[r2SCAN with HSE06 band edges] ferroelectric lithium niobate, vanadium replacing niobium (remark: less sure for a partly filled d or f shell; a charge may not be stable; the host's gap is unsure; this method missed its lab check): (0/-1) thermodynamic transition level above the valence band edge = 3.54 eV, (0/-1) thermodynamic transition level below the conduction band edge = 1.49 eV, (-1/-2) thermodynamic transition level above the valence band edge = 3.78 eV, (-1/-2) thermodynamic transition level below the conduction band edge = 1.25 eV
[HISS] beta-silicon nitride, (C_Si–C_Si) defect complex, net spin 1 μB at charge +1 and 0 μB at charge 0, in a metastable form at charge +1 (remark: the pair isn't bound at some charges; this method missed its lab check): (+1/0) thermodynamic transition level above the valence band edge = 1.25 eV, (+1/0) thermodynamic transition level below the conduction band edge = 5.38 eV
[r2SCAN with HSE06 band edges + a polaron self-interaction correction] InAl3P4 [P-43m], K on In's site, an ordered alloy (remark: a charge may not be stable; the host's gap may be too narrow): (-1/-2) thermodynamic transition level above the valence band edge = 1.52 eV, (-1/-2) thermodynamic transition level below the conduction band edge = 0.88 eV
[r2SCAN+rVV10 with spin–orbit coupling] F-for-S substitution in suspended single-layer penta-PdS2 (remark: such values missed their lab check): (+1/0) thermodynamic transition level above the valence band edge = -1.35 eV, (+1/0) thermodynamic transition level below the conduction band edge = 2.76 eV, ε(+1/0) − E_vac = -7.09 eV, (0/-1) thermodynamic transition level above the valence band edge = 1.28 eV, (0/-1) thermodynamic transition level below the conduction band edge = 0.13 eV, ε(0/-1) − E_vac = -4.46 eV
[r²SCAN] zinc-blende ZnS [F-43m, No. 216], Au_Zn center, net spin 2 μB at charge +1 and 1 μB at charge 0 (remark: this method missed its lab check): (+1/0) thermodynamic transition level above the valence band edge = 0.07 eV, (+1/0) thermodynamic transition level below the conduction band edge = 2.64 eV
[HSE06 + a hydrogenic model with r2SCAN's band mass] ordered ZnSe0.25S0.75 [P-43m, No. 215], Na_i center, an ordered alloy (remark: a lower state may be missing; the host's gap may be too narrow; this method missed its lab check): (+1/0) thermodynamic transition level above the valence band edge = 3.00 eV, (+1/0) thermodynamic transition level below the conduction band edge = 0.03 eV
[r2SCAN with HSE06 band edges] ferroelectric orthorhombic hafnium oxide, Na_Hf center (remark: a charge may not be stable; the host's gap may be too narrow; the carriers probably lie mostly on the host's atoms): (+1/-1) thermodynamic transition level above the valence band edge = 1.04 eV, (+1/-1) thermodynamic transition level below the conduction band edge = 5.04 eV
[HISS] corundum (alumina), As_O center, net spin 0 μB at charge +5 and 1 μB at charge +4 (remark: it has rearranged away from the named sites; an unsure charge correction; this method missed its lab check): (+5/+4) thermodynamic transition level above the valence band edge = 2.72 eV, (+5/+4) thermodynamic transition level below the conduction band edge = 6.72 eV